First-principles data

crystal	space group	case	method	largest spin moment on one atom [μB]
TlFeCl₆	R3̄, no. 148	spins parallel	BLYP	3.744